| Compound | Space group | System | expt. | Method | Result |
|---|---|---|---|---|---|
| SbBiSeTe2 | - | sheet, two layers, parallel, Te over Te | - | PBE+D3 | E_vac − E_VBM 5.13 eV |
| TiSe2 | - | sheet, two layers, turned 180°, Se over Se | - | DFT-HSE06 | calculated electronic band gap 1.18 eV |
| AlAsInP | Pmm2 | - | - | DFT-PBEsol | electron effective mass m* 0.10 m_e |
| CoFe3MnNi3 | Amm2 | 1 + 1 superlattice | - | DFT-PBEsol | magnetic moment per atom 1.90 μB per atom |
| Te2W | - | 2D sheet, two layers, parallel, Te over Te | - | rev-vdW-DF2 | electron affinity 3.83 eV |
| BiSbTe3 | - | sheet, two layers, parallel, Te over Te | - | PBE+D3(BJ) | bilayer E_bind per unit area 0.238 J m-2 |
| Bi2Se3 | - | 2D sheet, two layers, parallel, Se over Se | - | PBE+D4 | electron affinity 5.01 eV |
| fcc Ag | - | - | plasma energy 8.81 eV | DFT-PBE | free-carrier plasma energy averaged over all directions 8.993 eV; ρ0λ averaged over transport directions 8.665 10⁻¹⁶ Ω m² |
| FNbO2 | P4/mmm | - | FNbO2 (cubic, Pm-3m): density 4 g/cm³ (298 K) | DFT-PBEsol | crystal density 3.959 g/cm^3; average nearest-neighbor distance 1.953 Å; lattice parameter a 3.849 Å; lattice parameter c 4.074 Å; average distance d_avg from Nb to the 6 nearest atoms 1.962 Å |
| PtSeTe | - | 2D sheet, two layers, turned 180°, Te over Te | - | PBE+D3(BJ) | calculated electronic band gap 0.00 eV |
| ZrCrCN | P3m1 | - | - | DFT-PBEsol | calculated electronic band gap 0.00 eV |
| Sb2SeTe2 | - | 2D sheet, two layers, parallel, Te over Sb | - | PBE+D3(BJ) | lattice parameter a 4.159 Å; average nearest-neighbor distance 2.948 Å; separation of the outermost nuclei along the surface normal 17.44 Å; center-to-center interlayer distance 10.16 Å |